crystal  space group  case  functional  remark  result
MnGa3  Pnma  -  r2SCAN  -  DOS(EF) 0.32 per eV per atom
PdCu2Au9  P4/mmm  -  r2SCAN  -  plasma frequency 7.24 eV; Fermi velocity vF (rms) 10.5 ×10⁵ m/s; ρ·λ 10.7 ×10⁻¹⁶ Ω m²; smallest intraband plasma frequency 7.17 eV; plasma frequency along the direction where it is highest 7.36 eV; ρλ product along the best axis 10.6 ×10⁻¹⁶ Ω m²
Tl6MnNbS8  P-43m  -  r²SCAN+rVV10  -  V/N 27.0 Å^3/atom
CsInI4  P21/c  -  HSE06  -  calculated electronic band gap 3.13 eV
CoAu2F8  P21/c  -  r²SCAN+U  -  electron band mass 2.00 m_e
ZnInSnSe4  Imma  -  r²SCAN+rVV10  -  unscreened free-carrier plasma energy ħω_p 2.67 eV; lowest unscreened intraband plasma energy over electric-field directions 2.36 eV; lowest plasmon energy 0.99 eV; extent of the optically clear region above the plasmon energy 0.33 eV; fraction of incident sunlight absorbed by an opaque specimen 71 %; daylight transmittance of a 10 nm film 60 %
Ca2AgZn  P4/mmm  -  r2SCAN  -  electron occupation of the 4d subshell per silver atom 9.9; occupied Ag 4d band centre relative to EF -4.96 eV; electron occupation of the 3d subshell per zinc atom 10; occupied Zn 3d band centre relative to EF -7.20 eV
VMnPd2  P4/mmm  -  r2SCAN  -  colour parameter L* 82; CIELAB a* 0.00; b* (CIELAB color) -5; C* (CIELAB color) 5
Ag2In5  I4/mmm  -  r2SCAN  -  ratio of absorption cross-section to particle volume for a small sphere suspended in water at wavelengths of 400 to 700 nm 4.4 μm²/μm³; ratio of absorption cross-section to particle volume for a small sphere suspended in water at wavelengths of 700 to 1350 nm 1.0 μm²/μm³
CuHfSn2S5  Cmc21  -  r2SCAN  -  average Bader charge of Cu 0.54 e; average Bader charge of Hf 2.19 e; average Bader charge of Sn 1.18 e; average Bader charge of S -1.02 e
HfTi2Ge  Cmcm  -  r2SCAN  metallic, and in good metals electrons carry most of the heat  B/G ratio 1.78; longitudinal acoustic velocity 5.29 km s⁻¹; transverse elastic wave velocity vt 3.00 km s⁻¹; average sound velocity 3.34 km s⁻¹; characteristic Debye temperature Θ 381 K; κph,min 0.93 W m⁻¹ K⁻¹
AgZnGa  C2/m  -  r2SCAN  -  ΔEf 0.05 eV per atom
K3Ag2CeBr9  P-3m1  -  r²SCAN+rVV10 shifted to the HSE06 gap  -  calculated energy difference ΔE (absorption onset minus band gap) 0.35 eV; photon energy at which the direct absorption coefficient reaches 10 μm⁻¹ 1.46 eV; direct contribution to the absorption coefficient at 589 nm 7.3 per μm; ideal solar cell efficiency for a 0.5 μm thick absorber with direct absorption only 22.4 %
BaMgAl2Si  Imm2  -  r2SCAN  metallic, and in good metals electrons carry most of the heat  electronic heat conductivity λe at room temperature by the Wiedemann–Franz–Lorenz law 14 W m⁻¹ K⁻¹; B/G ratio 1.34; longitudinal acoustic velocity 5.57 km s⁻¹; transverse elastic wave velocity vt 3.41 km s⁻¹; average sound velocity 3.76 km s⁻¹; characteristic Debye temperature Θ 390 K; κph,min 0.84 W m⁻¹ K⁻¹
CdNpVO6  C2/c  -  r2SCAN  -  absolute local spin moment on Np including SOC 1.45 μ_B
BaPdIn2Ge  I4mm  -  r2SCAN  -  ⟨ε2^inter⟩ (800–2500 nm) 16
γ-Ga  Cmcm  -  r2SCAN  -  shortest Ga–Ga bond length 2.56 angstrom
Li6Ac2O5(O2)  P-1  -  r2SCAN  -  electron band mass 1.50 m_e
Hf3Pd4Sb4  I-42m  121Sb Mössbauer spectrum  r2SCAN  -  mean IS (vs. InSb) 1.86 mm/s
Ti6In2H  Fm-3m  -  r2SCAN  -  colour parameter L* 79; CIELAB a* -1; b* (CIELAB color) 6; C* (CIELAB color) 6
CaMgSnCl6  P-31c  -  r²SCAN+rVV10  -  in-plane (ab) electron effective mass 1.3 m_e; me* along c 1.1 m_e
SrAg2Au3  P6/mmm  -  r2SCAN  -  ρλ product along the least favorable axis 16.2 ×10⁻¹⁶ Ω m²
ZnCr(BO3)2  R-3  -  r²SCAN+U  -  Curie temperature 83 K; magnetic transition temperature from mean-field theory (MFT) 104 K; Curie–Weiss θ 104 K; magnon bandwidth W 36 meV; spin-wave stiffness 117 meV Å²; exchange stiffness 1.1 pJ/m
SrY5Mg6  Immm  -  r2SCAN  -  4d-projected local density of states at the Fermi level per eV per strontium atom 0.80; 4d-projected local density of states at the Fermi level per eV per yttrium atom 1.28